Calculated properties

sulvanite Cu3VS4 in P-43m, (111) surface by r²SCAN (remark: may be polar) -> surface energy per unit area 0.68 J m-2
wurtzite AlN (101̄0) surface by r²SCAN+rVV10 -> surface energy per unit area 2.62 J m-2
B2 ZrPd (110) surface in Pm3̄m by LDA -> surface energy per unit area 1.66 J m-2
Ca2AsI in R-3m, (0001) surface, another cut by r²SCAN+rVV10 (remark: may be polar) -> surface energy per unit area 0.93 J m-2
Hf₂CdN (0001) surface in P6₃/mmc by r²SCAN -> surface energy per unit area 1.59 J m-2
Cu2BeSnS4 in I-42m, (111) surface by r²SCAN (remark: may be polar) -> surface energy per unit area 0.54 J m-2
Cu7AuGa8O16 in C2/m, (120) surface by r²SCAN -> surface energy per unit area 0.85 J m-2
Sm2Ru5Ga9 in I4/mmm, (110) surface by r²SCAN -> surface energy per unit area 1.58 J m-2
NdCd in Pm-3m, (100) surface by r²SCAN -> surface energy per unit area 1.05 J m-2
KNbN2 in Pbca, (101) surface by r²SCAN -> surface energy per unit area 1.54 J m-2
V5GaC2 in Immm, (012) surface by r²SCAN -> surface energy per unit area 2.72 J m-2
TiGeO₄ (110) surface in Cmmm by r²SCAN -> surface energy per unit area 1.05 J m-2